DFT results

Dy2CoTcO6 (P21/m) | r²SCAN | formation energy from the elements: -2.72 eV/atom
Heusler Fe2VSi | r²SCAN | formation energy from the elements: -0.36 eV/atom